(0001)-oriented 2H-chromium disulfide surface; r2SCAN+rVV10; ionization potential (IP): 6.31 eV
B2 Ta5 W4 in Cmmm; DFT (r2SCAN); net magnetic moment μ: 0.00 Bohr magnetons per atom
ordered Mg₀.₈₇₅Cd₀.₀₆₂₅Zn₀.₀₆₂₅O in P4/mmm; DFT (r2SCAN); lattice thermal conductivity along the a axis at room temperature from the Boltzmann transport equation with r2SCAN: 15.61 W m-1 K-1; b-axis lattice thermal conductivity at room temperature from the Boltzmann transport equation with r2SCAN: 15.61 W m-1 K-1; phonon thermal conductivity along the c axis at room temperature from r2SCAN Boltzmann transport calculations: 16.05 W m-1 K-1; thermal-conductivity-weighted median phonon mean free path at room temperature from r2SCAN BTE calculations: 163.2 nm; isotropic average of the lattice thermal conductivity tensor at room temperature without isotopic disorder (phonon Boltzmann equation, r2SCAN meta-GGA): 16.25 W m-1 K-1; four-phonon scattering rate of heat-carrying phonons normalized to their total rate at room temperature (Boltzmann equation, r2SCAN functional): 4.3 %
Bi₂Se₃ (bismuth selenide) in Fddd; hybrid DFT (HSE06); theoretical band gap: 1.02 eV; vs experiment: Bi2Se3 (tetradymite, R-3m): band gap = 0.27 eV (298 K)
BaLa2MnO5 in I4/mcm; r2SCAN+U; theoretical Eg (direct): 2.90 eV
ordered BeSe₀.₅S₀.₅ in Pmn2₁, wavelength: 248, thickness: 2000, diameter: 50, bias: 3, gap: HSE06, bands: semilocal, shift: 0.9; HSE06, with r2SCAN's spin-orbit correction and a shift set by hand (remark: with an input set by hand); theoretical energy gap of the photodiode's absorbing layer: 4.32 eV
O1 P2 Si2 in P-3m1; r2SCAN+rVV10; modulus of rigidity (G): 36 GPa; Young's modulus (Y): 85 GPa
Heusler Ru₂TiAl; DFT (r2SCAN); V/N: 13.9 Å^3/atom